Simulation summary

formula	symmetry	case	theory	remark	result
MgAu2SnTe4	I-4	-	PET-MAD-S 1.6 (machine-learned potential)	-	formation enthalpy -0.32 eV atom⁻¹
Mg2Zn2S3Te	Amm2	-3.6% uniaxial strain along [010], other dimensions held	r2SCAN	-	strain-induced change in total energy 10.10 meV/atom; σ (uniaxial, tension positive) -3.934 GPa
NiLi7	Fm-3m	on the lattice of NiAg7	r2SCAN	-	average DOS within approximately ±0.2 eV of the Fermi level 0.399 states/eV per atom; largest local magnetic moment (spin contribution) 0.134 Bohr magnetons
HfSe2BrCl	P1	-	HLE17	doubtful	hole effective mass (harmonic mean over directions) 2.441 m_e